DFT results

At the PBE+D3(BJ) level, Sb substituting for Sn in VSnS4 [P2/m] (1 in 4) (remark: not the ground state) shows a lattice constant a of 5.435 Å, a lattice constant b of 3.442 Å, a lattice constant c of 6.274 Å, a mean distance from the doped site to its 6 nearest neighbours of 2.566 Å and a change in volume per atom of 0.381 %.
According to PBE+D3(BJ), Te replacing S (site 2 of 3) in NbMoS<sub>3</sub>Se [P3m1] (sublattice concentration 1/12) has a lattice constant a of 3.276 Å, a lattice constant c of 12.24 Å, a mean distance from the doped site to its 3 nearest neighbours of 2.704 Å and a change in volume per atom of 2.513 %.
According to LAK, a neutral Al vacancy in BAlP<sub>2</sub> [R3m] (28 atoms per supercell) (remark: doubtful) has a theoretical widest gap near the Fermi level of 0.467 eV and a theoretical gap between filled and empty levels of 0.000 eV.
According to DFT (PBE), the (100) surface of TaIrSi2 [Pmn21] (6.2 Å film) has a density of states within about 0.2 eV of the Fermi level of 0.640 states/eV per atom.